Er3Si5–Si(110) interface / DFT (r2SCAN) / interface energy: 0.60 J/m²
ZrNi2Si2–β-Ga2O3(100) interface / DFT (r2SCAN) / interface energy: -0.03 J/m²
GdSi–Si(100) interface, with segregated Y / DFT (r2SCAN) / interface energy: 0.42 J/m²
Cr–AlAs(110) interface / DFT (r2SCAN) / interface energy: 1.83 J/m²
Cr3Ge–3C-SiC(100) interface / DFT (r2SCAN) / interface energy: 2.49 J/m²
HfRh3–Si(111) interface / DFT (r2SCAN) / interface energy: -1.15 J/m²
Ti3Rh5–6H-SiC(000-1) interface / DFT (r2SCAN) / interface energy: 1.62 J/m²
ScIr on H-terminated diamond(001) / DFT (r2SCAN) / interface energy: 1.96 J/m²
WIr3 on BP(001) / DFT (r2SCAN) / interface energy: 1.76 J/m²
ErAu2–Si(100) interface / DFT (r2SCAN) / interface energy: 0.64 J/m²
VRh3–BeTe(001) interface / DFT (r2SCAN) / interface energy: 0.53 J/m²
Au–BAs(001) interface / DFT (r2SCAN) / interface energy: 0.65 J/m²
LaPb3–InGaP2(110) interface / DFT (r2SCAN) / interface energy: 0.09 J/m²
PdSi–Si(110) interface, with segregated H / DFT (r2SCAN) / interface energy: 0.99 J/m²
Rh2Sb–GaN(0001) interface / DFT (r2SCAN) / interface energy: 1.75 J/m²
TiSi2–diamond(111) interface / DFT (r2SCAN) / interface energy: 2.34 J/m²